First-principles data

When BP (space group F-43m) doped with Te to 2.7×10²¹ cm⁻³ (6.25% substitution of P) (periodic array of neutral dopants, at the undoped r2SCAN lattice, no spin-orbit coupling) is calculated with HSE06 on r²SCAN geometries (remark: not checked against measurements), the Fermi level above the conduction band edge (undoped host with as many electrons in rigid bands) is 0.476 eV and the density of states at the Fermi level (undoped host with as many electrons in rigid bands) is 9.5e+21 per eV per cm³. We ran LAK on r²SCAN geometries on InAlP2 (P-4m2) with Se replacing 1.56% of the P atoms, i.e. 3.4×10²⁰ Se atoms per cm³ (ordered alloy, periodic array of neutral dopants, at the undoped r2SCAN lattice, no spin-orbit coupling) (remark: not checked against measurements; the sampled k-points may miss some valleys) and found that its Fermi level above the conduction band edge is 0.165 eV. When BAs (space group F-43m) doped with Se to 2.3×10²¹ cm⁻³ (6.25% substitution of As) (periodic array of neutral dopants, at the undoped r2SCAN lattice, no spin-orbit coupling) is calculated with LAK on r²SCAN geometries (remark: not checked against measurements), the Fermi level above the conduction band edge (undoped host with as many electrons in rigid bands) is 0.436 eV and the density of states at the Fermi level (undoped host with as many electrons in rigid bands) is 9.3e+21 per eV per cm³. We ran HSE06 on r²SCAN geometries on Si-substituted InSb (F-43m, 6.25% Si occupancy on the In site, 9.0×10²⁰ cm⁻³) (periodic array of neutral dopants, at the undoped r2SCAN+rVV10 lattice, no spin-orbit coupling) (remark: not checked against measurements; the Fermi level is uncertain; the sampled k-points may miss some valleys) and found that its Fermi level above the conduction band edge is 1.141 eV. We ran LAK on r²SCAN geometries on cubic SrTiO3 (Pm-3m) with H on 2.08% of the O sites (1.0×10²¹ cm⁻³) (periodic array of neutral dopants, at the undoped r2SCAN lattice, no spin-orbit coupling) (remark: not checked against measurements) and found that its Fermi level above the conduction band edge is 0.144 eV. When InGaZnO4 (space group R3m) with 6.25% Y substitution on the Zn sublattice (7.7×10²⁰ cm⁻³) (crystal with Ga and Zn in separate layers, periodic array of neutral dopants, at the undoped r2SCAN lattice, no spin-orbit coupling) is calculated with LAK on r²SCAN geometries (remark: not checked against measurements), the Fermi level above the conduction band edge (undoped host with as many electrons in rigid bands) is 0.971 eV and the density of states at the Fermi level (undoped host with as many electrons in rigid bands) is 1.5e+21 per eV per cm³. When bulk GaN (P63mc) in which hafnium occupies 2.78% of the gallium positions (impurity density 1.2×10²¹ cm⁻³) (periodic array of neutral dopants, at the undoped r2SCAN lattice, no spin-orbit coupling) is calculated with LAK on r²SCAN geometries (remark: not checked against measurements), the Fermi level above the conduction band edge (undoped host with as many electrons in jellium) is 1.304 eV. We ran LAK on r²SCAN geometries on InGaZnO4 (space group R3m) with 4% Ti substitution on the In sublattice (4.9×10²⁰ cm⁻³) (crystal with Ga and Zn in separate layers, periodic array of neutral dopants, at the undoped r2SCAN lattice, no spin-orbit coupling) (remark: not checked against measurements) and found that its Fermi level above the conduction band edge (undoped host with as many electrons in rigid bands) is 0.762 eV and its density of states at the Fermi level (undoped host with as many electrons in rigid bands) is 1.2e+21 per eV per cm³. We ran TASK on r²SCAN geometries on ZnSe (F-43m) with Al on 3.12% of the Zn sites (6.9×10²⁰ cm⁻³) (periodic array of neutral dopants, at the undoped r2SCAN lattice, no spin-orbit coupling) (remark: not checked against measurements) and found that its Fermi level above the conduction band edge (undoped host with as many electrons in rigid bands) is 1.035 eV and its density of states at the Fermi level (undoped host with as many electrons in rigid bands) is 2.1e+21 per eV per cm³. We ran HSE06 on r²SCAN geometries on cubic BN (F-43m) with Se on 1.56% of the N sites (1.3×10²¹ cm⁻³) (periodic array of neutral dopants, at the undoped r2SCAN lattice, no spin-orbit coupling) (remark: not checked against measurements) and found that its Fermi level above the conduction band edge is 0.468 eV. When InGaZnO4:P (R3m, 11.1% substitution on the Ga site, [P] = 1.4×10²¹ cm⁻³) (crystal with Ga and Zn in separate layers, periodic array of neutral dopants, at the undoped r2SCAN lattice, site symmetry m, no spin-orbit coupling) is calculated with DFT-r2SCAN (remark: not checked against measurements; another form is close in energy, and other methods may prefer it), the Fermi level above the conduction band edge (undoped host with as many electrons in rigid bands) is 1.875 eV and the density of states at the Fermi level (undoped host with as many electrons in rigid bands) is 3.1e+21 per eV per cm³. When anatase-phase TiO2 (space group I41/amd) with 0.781% of the O atoms replaced by H (4.6×10²⁰ cm⁻³) (periodic array of neutral dopants, at the undoped r2SCAN lattice, no spin-orbit coupling) is calculated with LAK on r²SCAN geometries (remark: not checked against measurements), the Fermi level above the conduction band edge is 0.196 eV. When ZnSe (F-43m) with I on 6.25% of the Se sites (1.4×10²¹ cm⁻³) (periodic array of neutral dopants, at the undoped r2SCAN lattice, no spin-orbit coupling) is calculated with HSE06 on r²SCAN geometries (remark: not checked against measurements; the sampled k-points may miss some valleys), the Fermi level above the conduction band edge (undoped host with as many electrons in jellium) is 1.482 eV. When BAs (space group F-43m) doped with S to 1.1×10²¹ cm⁻³ (3.12% substitution of As) (periodic array of neutral dopants, at the undoped r2SCAN lattice, no spin-orbit coupling) is calculated with HSE06 on r²SCAN geometries (remark: not checked against measurements), the Fermi level above the conduction band edge (undoped host with as many electrons in jellium) is 0.308 eV. We ran TASK on r²SCAN geometries on BAs (space group F-43m) doped with Sn to 1.1×10²¹ cm⁻³ (3.12% substitution of B) (periodic array of neutral dopants, at the undoped r2SCAN lattice, no spin-orbit coupling) (remark: not checked against measurements) and found that its Fermi level above the conduction band edge (undoped host with as many electrons in rigid bands) is 0.313 eV and its density of states at the Fermi level (undoped host with as many electrons in rigid bands) is 6.2e+21 per eV per cm³. When AlAs (space group F-43m) doped with S to 1.4×10²¹ cm⁻³ (6.25% substitution of As) (periodic array of neutral dopants, at the undoped r2SCAN lattice, no spin-orbit coupling) is calculated with DFT-r2SCAN (remark: not checked against measurements), the Fermi level above the conduction band edge (undoped host with as many electrons in rigid bands) is 0.485 eV and the density of states at the Fermi level (undoped host with as many electrons in rigid bands) is 5.2e+21 per eV per cm³.